DFT results

CeIr2B2 [Fddd, #70] / r²SCAN / mean Ce Bader volume 19.4 Å³ / mean Ir Bader volume 19.4 Å³ / mean B Bader volume 8.5 Å³
Cs2KNp2O7 [P-1] / r2SCAN+U / mean Cs Bader volume 33.9 Å³ / mean K Bader volume 18.3 Å³ / mean Np Bader volume 14.7 Å³ / mean O Bader volume 15.3 Å³
AgInSe2 [R3m, #160] / r2SCAN+rVV10 / principal component of the electric field gradient at the silver site 10.4 ×10²¹ V/m² / electric field gradient asymmetry η at the silver nucleus 0.00 / principal component of the electric field gradient at the indium site -10.7 ×10²¹ V/m² / electric field gradient asymmetry η at the indium nucleus 0.00 / In quadrupolar coupling magnitude 200 MHz / highest pure quadrupole resonance frequency of indium 33.3 MHz
RuRh2 [I4/mmm, #139] / r²SCAN / unscreened plasma energy of the conduction electrons 8.46 eV / smallest principal Drude plasma energy ħω_p 7.14 eV / lowest plasmon energy ħω_pl 9.48 eV / plasmonic figure of merit −ε′/ε″ at 633 nm 0.87 / solar absorptance αs (opaque) 18 % / visible transmittance T_vis at a film thickness of 10 nm 8 %
Ta2AuC [R-3m] / r²SCAN / real permittivity ε′ at 633 nm -0.79 / imaginary relative permittivity (2nk) at 633 nm 21
CuAgAu2 [P4/mmm, #123] / r²SCAN / spectral reflectance R(λ) at 450 nm 48 % / spectral reflectance R(λ) at 550 nm 64 % / spectral reflectance R(λ) at 633 nm 81 % / spectral reflectance R(λ) at 650 nm 85 %
Lu2Ta2O7 [Fd-3m, #227] / r²SCAN / CIELAB lightness L* 38 / CIE a* 31 / b* value 10 / metric chroma C*ab 33
Hg3GeO2F6 [P-3m1] / r2SCAN+rVV10 / electron DOS effective mass 0.63 m_e / effective density of states in the conduction band at 300 K 1.3e+19 per cm³ / energy separation between the two lowest conduction bands 3.92 eV / mh* 4.2 m_e / hole DOS mass mdh 4.9 m_e / effective density of states in the valence band at 300 K 2.7e+20 per cm³
ZrRhCu [Imm2, #44] / r²SCAN / principal component of the electric field gradient at the copper site -2.16 ×10²¹ V/m² / electric field gradient asymmetry η at the copper nucleus 0.13 / Cu quadrupolar coupling magnitude 11.5 MHz / highest pure quadrupole resonance frequency of copper 5.75 MHz
CaY3Pt4 [Pm, #6] / r²SCAN / interband contribution to ε2 at 3 eV 15 / interband contribution to ε2 at 5 eV 7.4
MgZr3Rh2 [P4mm, #99] / r²SCAN / per-atom electron population of the occupied Zr(4d) states 3.1 / occupied Zr 4d band center relative to the Fermi level -1.93 eV / per-atom electron population of the occupied Rh(4d) states 8.4 / occupied Rh 4d band center relative to the Fermi level -2.91 eV
Mn3FeAs4 [P2/m] / r²SCAN / elastic constant C11 130 GPa / elastic constant C12 53.2 GPa / elastic constant C13 47.8 GPa / elastic constant C22 135 GPa / elastic constant C23 67.8 GPa / elastic constant C33 135 GPa
La3Ir2Cu3 [Cmcm, #63] / r²SCAN / interband contribution to ε2 at 0.5 eV 79 / interband contribution to ε2 at 0.75 eV 44 / interband contribution to ε2 at 1 eV 32 / interband contribution to ε2 at 1.25 eV 27 / interband contribution to ε2 at 1.5 eV 23 / interband contribution to ε2 at 2 eV 21
YZnIn2 [P4/mmm, #123] / r²SCAN / G-modulus 46.0 GPa / elastic modulus (E) 112 GPa / negative ratio of transverse to axial strain 0.22 / ρ_calc 7.13 g/cm³ / bulk modulus 66.9 GPa / AU 0.05
NaHP2O6 [C2/c, #15] / r²SCAN / hole band mass in a direction inclined at 3° to [100] 12 m_e / hole effective mass at 3° from the c* axis 27 m_e / mh* (∥ b) 27 m_e
Cs2LiIn3F12 [R-3m, #166] / r²SCAN / electron DOS effective mass 0.60 m_e / effective density of states in the conduction band at 300 K 1.2e+19 per cm³ / energy separation between the two lowest conduction bands 2.87 eV / mh* 20 m_e / hole DOS mass mdh 21 m_e / effective density of states in the valence band at 300 K 2.4e+21 per cm³